## NiNaB₃O₇ [Cmme, no. 67]
r2SCAN+U results
crystal density: 3.75 g/cm³
energy relative to the most stable decomposition products: 80 meV per atom

## YLaTe₃ [Cmcm, no. 63], bands: hse06, direction: fastest, kelvin: 300, field: 100, length: 50, height: 0.2
ensemble Monte Carlo (on r2SCAN's valleys corrected by HSE06, with an input set by hand) results
remark: with an input chosen by hand
electron ⟨v⟩ over the first 50 nm travelled at F = 100 kV/cm: 0.58 10⁷ cm/s
longitudinal electron mobility (∥ E, Monte Carlo): 120 cm² V⁻¹ s⁻¹

## ZrY₃N₄ [Cmmm, no. 65]
r2SCAN meta-GGA results
intrinsic resistivity at 300 K: 16.5 uOhm cm

## HfZrC2 [P4/mmm]
r2SCAN meta-GGA results
volume: 12.8 Å³/atom